Calculations on randomly placed Zr vacancies in orthorhombic zirconium disilicide (ZrSi₂) (space group Cmcm) (5.9 per 100 lattice sites, or 18% of the Zr sites) with DFT (PBEsol) yield an RMS atomic displacement from lattice sites of 0.17 Å and a largest principal strain against the perfect crystal at equal volume (in any cell, uncertain by up to 2 points) of 1.1 %.
With DFT (PBEsol), we obtain for randomly placed Cl atoms on N sites in tetragonal dimolybdenum nitride (Mo₂N) (space group I4₁/amd) (3.1 per 100 lattice sites, or 9% of the N sites) (remark: the perfect host distorts too; even the perfect host changes shape in PBEsol, so it may not keep this structure; not fully relaxed) an RMS atomic displacement from lattice sites of 0.18 Å and a largest principal strain against the perfect crystal at equal volume (in any cell, uncertain by up to 2 points) of 0.5 %.
With DFT (PBEsol), we obtain for randomly placed B atoms on N sites in HfN (space group Fm-3m) (12.0 per 100 lattice sites, or 24% of the N sites) an RMS atomic displacement from lattice sites of 0.04 Å and a largest principal strain against the perfect crystal at equal volume (in any cell, uncertain by up to 2 points) of 0.1 %.
With DFT (PBEsol), we obtain for randomly placed Al atoms on Mo sites in rhombohedral Al₅Mo (space group R3̄c) (6.2 per 100 lattice sites, or 38% of the Mo sites) an RMS atomic displacement from lattice sites of 0.06 Å and a largest principal strain against the perfect crystal at equal volume (in any cell, uncertain by up to 2 points) of 1.9 %.
Calculations on randomly placed P atoms on Si sites in orthorhombic titanium disilicide (TiSi₂) (space group Fddd) (2.9 per 100 lattice sites, or 4% of the Si sites) with DFT (PBEsol) yield an RMS atomic displacement from lattice sites of 0.03 Å and a largest principal strain against the perfect crystal at equal volume (in any cell, uncertain by up to 2 points) of 0.2 %.
Calculations on randomly placed Cu atoms on Al sites in RhAl (space group Pm-3m) (6.1 per 100 lattice sites, or 12% of the Al sites) with DFT (PBEsol) yield an RMS atomic displacement from lattice sites of 0.03 Å and a largest principal strain against the perfect crystal at equal volume (in any cell, uncertain by up to 2 points) of 0.1 %.
Calculations on randomly placed Ni vacancies in NiSi2 (space group Fm-3m) (2.9 per 100 lattice sites, or 9% of the Ni sites) with DFT (PBEsol) yield an RMS atomic displacement from lattice sites of 0.06 Å and a largest principal strain against the perfect crystal at equal volume (in any cell, uncertain by up to 2 points) of 0.4 %.
With DFT (PBEsol), we obtain for antisite disorder in YAl (space group Cmcm) (long-range order parameter 0.00, where 1 is ordered and 0 random) (remark: even the perfect host changes shape in PBEsol, so it may not keep this structure; the lattice partly rebuilt itself on relaxing; a cell changed shape, which a film might not allow) an RMS atomic displacement from lattice sites of 1.5 Å and a largest principal strain against the perfect crystal at equal volume (in any cell, uncertain by up to 2 points) of 18.8 %.
With DFT (PBEsol), we obtain for randomly placed Co atoms on Al sites in CoAl (space group Pm-3m) (11.8 per 100 lattice sites, or 24% of the Al sites, begun with parallel moments) an RMS atomic displacement from lattice sites of 0.04 Å and a largest principal strain against the perfect crystal at equal volume (in any cell, uncertain by up to 2 points) of 0.3 %.
With DFT (PBEsol), we obtain for randomly placed Si atoms on Ta sites in TaN (space group P-6m2) (11.8 per 100 lattice sites, or 24% of the Ta sites) (remark: many defects may have changed form on relaxing) an RMS atomic displacement from lattice sites of 0.33 Å and a largest principal strain against the perfect crystal at equal volume (in any cell, uncertain by up to 2 points) of 2.6 %.
With DFT (PBEsol), we obtain for randomly placed interstitial O atoms in orthorhombic iridium monosilicide (IrSi) (space group Pnma) (6.0 per 100 lattice sites) (remark: part may come from the host's own distortion) an RMS atomic displacement from lattice sites of 0.22 Å, a largest principal strain against the perfect crystal at equal volume (in any cell, uncertain by up to 2 points) of 2.2 %, an average CN (interstitial–Si) of 1.5 and an average CN (interstitial–Ir) of 3.
Calculations on randomly placed C atoms on Si sites in cubic cobalt monosilicide (CoSi) (space group P2₁3) (3.1 per 100 lattice sites, or 6% of the Si sites) with DFT (PBEsol) yield an RMS atomic displacement from lattice sites of 0.12 Å and a largest principal strain against the perfect crystal at equal volume (in any cell, uncertain by up to 2 points) of 0.8 %.
Calculations on randomly placed interstitial H atoms in NiSi (space group Pnma) (3.1 per 100 lattice sites) with DFT (PBEsol) yield an RMS atomic displacement from lattice sites of 0.04 Å, a largest principal strain against the perfect crystal at equal volume (in any cell, uncertain by up to 2 points) of 1.8 %, an average CN (interstitial–Si) of 2 and an average CN (interstitial–Ni) of 3.
With DFT (PBEsol), we obtain for randomly placed Sc atoms on Si sites in orthorhombic scandium monosilicide (ScSi) (space group Cmcm) (6.2 per 100 lattice sites, or 12% of the Si sites) an RMS atomic displacement from lattice sites of 0.22 Å and a largest principal strain against the perfect crystal at equal volume (in any cell, uncertain by up to 2 points) of 2.3 %.
Calculations on randomly placed interstitial B atoms in cubic tantalum (Ta) (space group Im3̄m) (3.0 per 100 lattice sites) with DFT (PBEsol) yield an RMS atomic displacement from lattice sites of 0.14 Å, a largest principal strain against the perfect crystal at equal volume (in any cell, uncertain by up to 2 points) of 0.5 % and an average CN (interstitial–Ta) of 6.
Calculations on randomly placed P atoms on W sites in cubic tungsten (W) (space group Im3̄m) (3.0 per 100 lattice sites) with DFT (PBEsol) yield an RMS atomic displacement from lattice sites of 0.02 Å and a largest principal strain against the perfect crystal at equal volume (in any cell, uncertain by up to 2 points) of 0.1 %.